DFT results

compound, case, theory, remark, molecular adsorption energy (negative if bound) [eV]
bare Cu(111), "bis(N,N'-diisopropylacetamidinato)manganese adsorbed, 1.48 nm² cell", rev-vdW-DF2//r²SCAN+rVV10, this method missed its lab check on desorption; crowded by its periodic images; the adsorbed molecule has a nearly broken bond, -1.87